DFT results

Ga8As3Sb5 (space group #1), P at the Sb position (P_Sb) (site 5 of 5), on 1 of 10 sublattice sites
functional: r²SCAN+SOC
density of states within about 0.4 eV of the Fermi level: 0.028 states/eV per atom

ZnCd5STe5 (space group #25), neutral Cd vacancy (V_Cd) (site 2 of 5), 24-atom host supercell
functional: r²SCAN
remark: doubtful
net spin moment of the cell: 0.409 μB
largest spin moment on one atom: 0.052 μB

Ba2SeS3 (space group P1)
functional: GGA-PBEsol
volume: 29 Å³/atom

barium rhodium gallium arsenide (BaRh2GaAs) (space group #107), (100)-oriented surface, slab thickness = 8.4 Å
functional: GGA-PBEsol
density of states within about 0.2 eV of the Fermi level: 0.543 states/eV per atom